DFT results

Formula	System	Method	Remark	Shortest bond from adsorbate H to surface Mo [Å]	H-H bond length within the adsorbate [Å]
H<sub>2</sub> on Cp-precovered Mo(110) (2.3 Cp/nm²)	lateral cell area: 1.75 nm²	rev-vdW-DF2	an adsorbed state may be short-lived	1.89	0.89